DFT results

Sc2CrVO6 in R3 was studied in r2SCAN+U, where its electrons per atom (filled shells, O 2p) equals 5.0 and its band centre from the valence band top (filled shells, O 2p) equals -3.99 eV.